DFT results

[LAK on r2SCAN geometries] a-InGaZnO₄ at a low density of 5.24 g/cm³, O vacancy holding two H (charge +1; as two H on metals; the missing O was bonded to 2 In and 2 Zn; nearest metals In at 2.0 Å, In at 2.2 Å, Zn at 2.2 Å, Zn at 2.3 Å and Ga at 3.4 Å) (remark: not checked against measurements; a learned potential made the glass; this form is never the stable one in HSE06): second-moment width √M_2 of the full In, Ga and H ESR hyperfine envelope = 13.9 mT, RMS field spread σ_B of the whole In, Ga and H EPR hyperfine pattern about its center of gravity (largest single-nucleus contribution excluded) = 8.8 mT, spin PR (fraction of the ~170-atom supercell) = 0.059